With RPA@PBEsol, we obtain for Nb2MoRu in P4/mmm (remark: doubtful: it includes the strain energy of another functional's geometry) an enthalpy of formation of -0.26 eV per atom.
Calculations on Mn2FePtNi2 in P3m1 with LDA+SOC yield a calculated electronic band gap of 0.00 eV.
With r²SCAN, we obtain for Y2MnZrS6 in R3 an electron effective mass m* of 1.50 m0.
With GGA-PBEsol, we obtain for CsNaBr2 in P4/nmm (+1.5% biaxial strain in the (001) plane, other dimensions held) (remark: doubtful) a directionally averaged hole effective mass (harmonic mean) of 1.325 m0.